According to r2SCAN+rVV10, Ga₂AlP₃ (P3m1, trigonal) has a calculated bandgap of 1.8 eV.

At the DFT (PBEsol) level, Ca3CdF8 (Pm-3m) shows a calculated bandgap of 4.8 eV.